formula	symmetry	case	method	remark	result
trigonal Co₃CuAl₄	P3m1, #156	-	r²SCAN+rVV10	-	bulk modulus 129 GPa
monoclinic Ga₂Al₄P₅As	Cm, #8	-	DFT (r2SCAN)	-	lattice constant a 12.90 Å; lattice constant b 3.889 Å; lattice constant c 10.99 Å; density 3.176 g/cm³; mean distance to the nearest neighbour 2.371 Å; β of the conventional cell 115.2 °
monoclinic Hg₂Mg₃Se₃Te₂	Cm, #8	-	MACE-MPA-0 (machine-learned potential)	-	lowest optical phonon at the zone centre (negative if imaginary) 26.31 cm⁻¹
Zn6S5Te	R3	-	hybrid DFT (HSE06)	-	calculated smallest direct gap 2.854 eV
cubic Mg₂RuH₆	Fm3̄m, #225	+2% axial strain in the [111] direction	DFT (r2SCAN)	-	energy relative to the unstrained cell 1.188 meV/atom; uniaxial stress, positive in tension 2.592 GPa
tetragonal MgY₂	I4/mmm, #139	keeping the MgLa₂ lattice	hybrid DFT (HSE06)	-	elastic Debye temperature 275.5 K
tetragonal Ti₈Rh	I4/mmm, #139	-	BEEF-vdW	-	density of states within about 0.2 eV of the Fermi level 1.822 states/eV per atom
tetragonal ordered Mg₀.₅Zn₀.₅Se	P4/mmm, #123	-	WC	-	elastic constant C13 40.99 GPa; elastic constant C33 145.8 GPa; elastic constant C44 36.68 GPa; Poisson's ratio (Hill average) 0.259; longitudinal speed of sound in a polycrystal 4.986 km/s; transverse speed of sound in a polycrystal 2.845 km/s
rock-salt ScBi	Fm-3m	-	DFT (PBEsol)	-	volume 26 Å³ per atom
Cs2InCl5	P4/mmm	-	vdW-DF2	without LO-TO splitting	top optical phonon 243 cm⁻¹
triclinic GaSe₂	P1, #1	-	hybrid DFT (HSE06)	-	longest distance from Se to its first shell of neighbours 2.497 Å
MnPtAu2	P4/mmm	-	hybrid DFT (HSE06)	not the ground state	density of states within about 0.2 eV of the Fermi level 0.144 states/eV per atom; spin polarisation near the Fermi level 1.54 %; largest spin moment on one atom 4.551 μB